Simulation summary

Within LDA, a sheet of SnPb3S2Se2 is found to have a calculated bandgap of 1.2 eV.
monoclinic CaMgTe4 (P2_1/c, no. 14) was studied in SevenNet-0 (machine-learned potential), where its transverse wave speed cT in a polycrystalline solid equals 1.115 km/s and its Debye temperature from elastic constants equals 117.7 K.
Within PBE+D3, Sb-site Si (Si(Sb)) (site 2 of 2) in trigonal Ga3As2Sb (P3m1, no. 156) (1 in every 6 substituted) (remark: doubtful: it includes the strain energy of another functional's geometry) is found to have a substitution energy E_sub of 0.4 eV.
Within RPBE+D3, a neutral Mg vacancy (site 3 of 3) in Mg3ZnF8 (Pmmm) (36-atom cell) is found to have a calculated largest energy gap near the Fermi level of 5.733 eV and a calculated gap between the highest occupied and lowest unoccupied levels of 0.000 eV.
The (110) surface of NiCu5 (P4/mmm) (3.6 Å film) was studied in rSCAN, where its work function φ equals 4.9 eV.
Within PET-OMAD-S+D3(BJ) (machine-learned potential), a sheet of MgCdCl2Br2 (Cm) (2 layers) is found to have a cleavage energy Ecl of 0.3 J m⁻².
orthorhombic BaPbHf2O6 (Amm2, no. 38) was studied in PBE (remark: doubtful), where its average distance between each Pb atom and its closest neighbour equals 2.436 Å.
A (0001) film of SiO2 (about 9 Å thick, with Se for the outermost O) was studied in PBE, where its ionization potential equals 6.4 eV.
The (10-10) face of trigonal CoGe2 (P-3m1, no. 164) (film 10.5 angstroms in thickness) was studied in PBE, where its work function φ equals 4.4 eV.
Within HSE06, the (10-10) face of InN (film 15.5 angstroms in thickness) is found to have a calculated bandgap of 0.8 eV. In experiments on bulk InN (P63mc), the band gap is 0.7 eV (approximate).
Within PBE0@PBE, an atomically thin sheet of monoclinic CdBiO2Cl (P2_1/m, no. 11) (2-layer slab) is found to have a calculated min. direct gap of 4.861 eV.
The (11-20) face of rhombohedral ordered Ge0.75Si0.25 (R3m, no. 160) (6.0 Å thick hydrogen-passivated film) was studied in PBE, where its electron affinity χ equals 3.0 eV.
Within PBEsol, Sc-site In (In(Sc)) (site 1 of 3) in monoclinic YSc5N6 (P2/m, no. 10) (1 in every 10 substituted) is found to have an a of 5.587 Å, a length of lattice vector b of 3.225 Å, a cell length c of 7.888 Å, a mean distance between the dopant and its 6 nearest neighbours of 2.312 Å and an atomic volume change ΔΩ/Ω0 of 1.146 %.
Within PBEsol, an atomically thin sheet of SnSb2Te4 is found to have an ionization potential of 4.9 eV.
The (11-20) surface of KGdO2 (R-3m) (7.0 Å film) was studied in PBEsol, where its maximum local spin moment equals 6.773 Bohr magnetons.
Within PBEsol, a neutral Si antisite on the Mn site (Si(Mn)) in tetragonal CaMnSi (P4/nmm, no. 129) (24-atom simulation cell) is found to have a density of states N(E) averaged over approximately EF ± 0.4 eV of 0.692 states/eV per atom, a spin polarisation of the electronic states near the Fermi level of -15.76 %, a total spin moment per cell of 14.03 Bohr magnetons and a maximum local spin moment of 2.351 Bohr magnetons.
Within PBE, D03-ordered Fe3Al is found to have an a of 5.738 Å. Measurements on it find a = 5.792 Å (BiF3 type (D03)).
monoclinic ordered Sb2S0.5Se0.5Te2 (Pm, no. 6) was studied in PET-OMat-S+D3(BJ) (machine-learned potential), where its isotropic shear modulus μ (Hill approximation) equals 18.77 GPa, its E_Hill equals 47.41 GPa and its Poisson's ratio νH in the Hill approximation equals 0.263.
Ge substituting for N in a sheet of BN (1 in 16) was studied in optB86b-vdW, where its total spin moment per cell equals 1 Bohr magnetons and its maximum local spin moment equals 0.340 Bohr magnetons.
rhombohedral Ag2Cu2Al (R3m, no. 160) was studied in PBEsol, where its formation energy per atom equals 0.0 eV per atom.
A neutral Sn vacancy in CdSnO3 (C2/m) (30-atom cell) was studied in PBEsol, where its total spin moment per cell equals 4 Bohr magnetons and its maximum local spin moment equals 0.803 Bohr magnetons.
Within PBE0@PBE, the (100) face of orthorhombic K2S3 (Cmc2_1, no. 36) (film 14.3 angstroms in thickness) is found to have a calculated bandgap of 3.2 eV.
The (001) surface of rock-salt ZnO (Fm-3m) (4.3 Å film) was studied in PBE (remark: doubtful: it includes the strain energy of another functional's geometry), where its surface energy equals 0.5 J m⁻².
The (010) face of orthorhombic SnS (Pnma, no. 62) (film 6.0 angstroms in thickness) was studied in LDA, where its electron affinity χ equals 4.3 eV. In the lab, SnS (Pnma) shows an electron affinity of 3.65 eV (single crystal, 300 K, XPS and IPES).